First-principles data

methylated amorphous SiO2 with 2.8 × 10¹⁴ Si-CH3/cm² and 1.4 × 10¹⁴ OH/cm² (SiOCH model), reaction C2H3O2* + H* → AcOH at a full inhibitor layer of acetic acid (bound by AcOH + OH* → C2H3O2* + H2O; 0.7 per nm²), simulation cell cross-section 1.45 nm²
functional: rev-vdW-DF2//r2SCAN+rVV10
remark: r2SCAN+rVV10 missed its lab check on layers' densities and losses; a lower path may exist; one patch of a glass that a learned potential made; the products lie above the transition state; the saddle may be that of another motion; the slab may have a lower form
activation energy Ea: 0.81 eV

Si(111):F (1 F per top Si), etch step (*Si)3SiF + NH3(g) → (*Si)3Si(NH2) + HF(g) (NH3 replacing F), supercell cross-section 1.15 nm²
functional: rev-vdW-DF2//r2SCAN+rVV10
remark: r2SCAN+rVV10 missed its lab check on barriers
activation barrier relative to the adsorbed reactants: 0.53 eV
barrier height relative to the separated reactants: 0.12 eV
energy barrier for the reverse reaction, starting from an intermediate: 0.36 eV
overall barrier height (greatest energy of any state above any preceding one, desorption steps included): 0.87 eV

amorphous Si3N4 with 4.3×10¹⁴ cm⁻² NH2 and 4.3×10¹⁴ cm⁻² NH, reaction N-H* + AlH3(NMe3) → N-AlH2(NMe3)* + H2 (AlH3(NMe3) = trihydrido(trimethylamine)aluminium), simulation cell cross-section 1.16 nm²
functional: r2SCAN+rVV10
remark: this method missed its lab check on barriers; its edge-sharing tetrahedra may be unusually reactive; one patch of a glass that a learned potential made; the slab has a lower form
activation energy from the adsorbed state: 1.18 eV
TS energy relative to separated reactants: 0.08 eV

Si0.5Ge0.5(100)-(2×1):H (one H per dimer atom), etch step (*Ge)(*GeH)(*Si)Si(OH) + H2O(g) → (*GeH)(*Si)Si(OH)2 + *GeH (H2O breaking the Si-Ge back bond), scission of the 2.40 Å bond at the Si center initially coordinated by one O (1.66 Å), one Si (2.36 Å) and two Ge (2.40, 2.47 Å), 1.22 nm² cell
functional: HSE06-D3(BJ)//r2SCAN+rVV10 with a ωB97M-V cluster correction
remark: r2SCAN+rVV10 missed its lab check on barriers; one random arrangement of the alloy
activation barrier relative to the adsorbed reactants: 1.55 eV
barrier height relative to the separated reactants: 1.08 eV
reverse barrier: 1.29 eV